Calculated properties

PBEsol+DMFT at 600 K with a fixed double counting, paramagnetic predicts that Ti<sub>6</sub>Cr<sub>6</sub>SnGe<sub>5</sub> (P-6, hexagonal) has a paramagnet's gap by DMFT of 0.0 eV, an instantaneous local moment by DMFT of 2.86 μB and a lasting local moment by DMFT of 2.12 μB.
r2SCAN+DMFT at 600 K with a fixed double counting, paramagnetic predicts that K<sub>4</sub>Ti<sub>2</sub>ZnAs<sub>4</sub> (P-42m, tetragonal) (double counting: fixed, bands: r2scan, kelvin: 600) has a paramagnet's gap by DMFT of 0.0 eV, a paramagnet's largest lasting local moment along one axis by DMFT of 0.66 μB and a largest instantaneous local moment along one axis by DMFT of 1.62 μB.
PBEsol+DMFT at 600 K with a fixed double counting, paramagnetic predicts that Ti<sub>7</sub>Mn<sub>4</sub>Co<sub>4</sub>Ga (P-43m, cubic) (double counting: fixed, bands: pbesol, kelvin: 600) has a paramagnet's gap by DMFT of 0.0 eV, a mass enhancement by DMFT of 1.23, an electronic heat capacity coefficient γ by DMFT, per formula unit of 16.5 mJ/(mol K²), a lasting local moment by DMFT of 0.16 μB and a largest instantaneous local moment along one axis by DMFT of 1.82 μB.
r2SCAN+DMFT at 600 K with a fixed double counting, paramagnetic gives Hf2Mn3SiH3 (R3m) (double counting: fixed, bands: r2scan, kelvin: 600) a paramagnet's gap by DMFT of 0.0 eV, a paramagnet's largest lasting local moment along one axis by DMFT of 1.11 μB and a largest instantaneous local moment along one axis by DMFT of 2.22 μB.
PBEsol+DMFT at 600 K with a fixed double counting, paramagnetic predicts that Nb<sub>3</sub>Fe<sub>3</sub>C (Fd-3m, cubic) (double counting: fixed, bands: pbesol, kelvin: 600) has a paramagnet's gap by DMFT of 0.0 eV, a mass enhancement by DMFT of 1.80, an electronic heat capacity coefficient γ by DMFT, per formula unit of 29.1 mJ/(mol K²), a paramagnet's largest lasting local moment along one axis by DMFT of 0.90 μB and a largest instantaneous local moment along one axis by DMFT of 2.05 μB.
PBEsol+DMFT at 600 K with a fixed double counting, paramagnetic gives Ta<sub>3</sub>WMo (C2/m, monoclinic) a paramagnet's gap by DMFT of 0.0 eV, a mass enhancement by DMFT of 1.02, an electronic heat capacity coefficient γ by DMFT, per formula unit of 9.2 mJ/(mol K²), a largest instantaneous local moment along one axis by DMFT of 1.71 μB and a paramagnet's largest lasting local moment along one axis by DMFT of 0.07 μB.
PBEsol+DMFT at 600 K with a fixed double counting, paramagnetic gives Sr<sub>3</sub>Ti<sub>2</sub>VN<sub>6</sub> (Pmmn, orthorhombic) (double counting: fixed, bands: pbesol, kelvin: 600) a paramagnet's gap by DMFT of 0.0 eV, a mass enhancement by DMFT of 2.13, an electronic heat capacity coefficient γ by DMFT, per formula unit of 8.3 mJ/(mol K²), a paramagnet's largest lasting local moment along one axis by DMFT of 0.52 μB and a largest instantaneous local moment along one axis by DMFT of 1.67 μB.
PBEsol+DMFT at 600 K with a fixed double counting, paramagnetic gives Mn<sub>2</sub>MoIn (Fm-3m, cubic) (double counting: fixed, bands: pbesol, kelvin: 600) a paramagnet's gap by DMFT of 0.0 eV, a mass enhancement by DMFT of 2.38, an electronic heat capacity coefficient γ by DMFT, per formula unit of 37.8 mJ/(mol K²), a paramagnet's largest lasting local moment along one axis by DMFT of 1.19 μB and a largest instantaneous local moment along one axis by DMFT of 2.36 μB.
PBEsol+DMFT at 600 K with a fixed double counting, paramagnetic predicts that Ti<sub>2</sub>V<sub>4</sub>CoGa<sub>3</sub> (R-3m, rhombohedral) (double counting: fixed, bands: pbesol, kelvin: 600) has a paramagnet's gap by DMFT of 0.0 eV, a mass enhancement by DMFT of 1.57, an electronic heat capacity coefficient γ by DMFT, per formula unit of 44.2 mJ/(mol K²), a paramagnet's largest lasting local moment along one axis by DMFT of 0.65 μB and a largest instantaneous local moment along one axis by DMFT of 1.96 μB.
r2SCAN+DMFT at 600 K with a fixed double counting, paramagnetic gives ZrNbFe2Co2AlSn (P-4m2) (double counting: fixed, bands: r2scan, kelvin: 600) a paramagnet's gap by DMFT of 0.0 eV, a paramagnet's largest lasting local moment along one axis by DMFT of 0.64 μB and a largest instantaneous local moment along one axis by DMFT of 1.74 μB.
PBEsol+DMFT at 600 K with a fixed double counting, paramagnetic predicts that Ta<sub>3</sub>Fe<sub>3</sub>Co<sub>3</sub>ZnAl<sub>2</sub> (Imm2, orthorhombic) (double counting: fixed, bands: pbesol, kelvin: 600) has a paramagnet's gap by DMFT of 0.0 eV, a mass enhancement by DMFT of 1.64, an electronic heat capacity coefficient γ by DMFT, per formula unit of 49.7 mJ/(mol K²), a paramagnet's largest lasting local moment along one axis by DMFT of 0.43 μB and a largest instantaneous local moment along one axis by DMFT of 1.70 μB.
r2SCAN+DMFT at 600 K, paramagnetic predicts that Mo(N<sub>3</sub>)<sub>3</sub> (Pm-3m, cubic) (double counting: following, bands: r2scan, kelvin: 600) has a paramagnet's gap by DMFT of 0.0 eV, a mass enhancement by DMFT of 1.26, an electronic heat capacity coefficient γ by DMFT, per formula unit of 9.4 mJ/(mol K²), a paramagnet's largest lasting local moment along one axis by DMFT of 0.42 μB and a largest instantaneous local moment along one axis by DMFT of 1.75 μB.